DFT results

With r²SCAN, we obtain for neutral antisite arsenic on the aluminum sublattice (AsAl) (site 4 of 4) in Al8PAs7 (R3) (supercell of 64 atoms) a mean outward relaxation of the nearest neighbours around the defect of 0.056 angstrom and a maximum atomic displacement in the host lattice of 0.275 angstrom. With r²SCAN, we obtain for a neutral nitrogen vacancy defect (VN) (next to 2 Mo and 4 Ti) in Mo2Ti2N3 (I4/mmm) (supercell of 35 atoms) a mean outward relaxation of the nearest neighbours around the defect of -0.034 angstrom and a maximum atomic displacement in the host lattice of 0.147 angstrom. Calculations on a neutral scandium vacancy defect (VSc) in Sc3SiC (Pm-3m) (supercell of 40 atoms) with r²SCAN yield a mean outward relaxation of the nearest neighbours around the defect of 0.054 angstrom and a maximum atomic displacement in the host lattice of 0.165 angstrom. Calculations on neutral antisite copper on the tin sublattice (CuSn) in Sn2Cu2AgNi3 (P-4m2) (supercell of 32 atoms) with r²SCAN yield a mean outward relaxation of the nearest neighbours around the defect of -0.070 angstrom and a maximum atomic displacement in the host lattice of 0.152 angstrom. Calculations on a neutral scandium vacancy defect (VSc) in full-Heusler PbPd2Sc (supercell of 32 atoms) with r²SCAN yield a mean outward relaxation of the nearest neighbours around the defect of 0.106 angstrom and a maximum atomic displacement in the host lattice of 0.106 angstrom. Calculations on neutral antisite germanium on the carbon sublattice (GeC) in Ge3Si2C (P3m1) (supercell of 54 atoms) with r²SCAN yield a mean outward relaxation of the nearest neighbours around the defect of 0.283 angstrom and a maximum atomic displacement in the host lattice of 0.289 angstrom. Calculations on a neutral antimony vacancy defect (VSb) (site 3 of 8) in AlGa6InSb8 (P1) (supercell of 32 atoms) with r²SCAN yield a mean outward relaxation of the nearest neighbours around the defect of -0.318 angstrom and a maximum atomic displacement in the host lattice of 1.136 angstrom. With r²SCAN, we obtain for a neutral Na vacancy (site 2 of 2) in Na2AcBiSe4 (P2/m) (32-atom cell) a mean outward relaxation of the nearest neighbours around the defect of 0.095 angstrom and a maximum atomic displacement in the host lattice of 0.156 angstrom. With r²SCAN, we obtain for a neutral zinc vacancy defect (VZn) (site 6 of 7) in Zn7CdO8 (P3m1) (supercell of 64 atoms) a mean outward relaxation of the nearest neighbours around the defect of 0.176 angstrom and a maximum atomic displacement in the host lattice of 0.237 angstrom. Calculations on a neutral aluminum vacancy defect (VAl) (13-fold site) in Al6Ga2Ru (P31m) (supercell of 27 atoms) with r²SCAN yield a mean outward relaxation of the nearest neighbours around the defect of -0.028 angstrom and a maximum atomic displacement in the host lattice of 0.194 angstrom. With r2SCAN+D3(BJ), we obtain for a neutral zirconium vacancy defect (VZr) (site 3 of 3) in Zr3HfS4Se4 (P1) (supercell of 24 atoms) a mean outward relaxation of the nearest neighbours around the defect of -0.273 angstrom and a maximum atomic displacement in the host lattice of 1.880 angstrom. With GGA-PBEsol, we obtain for a neutral molybdenum vacancy defect (VMo) in MoMnP2 (P63/mmc) (supercell of 32 atoms) a mean outward relaxation of the nearest neighbours around the defect of -0.097 angstrom and a maximum atomic displacement in the host lattice of 0.221 angstrom.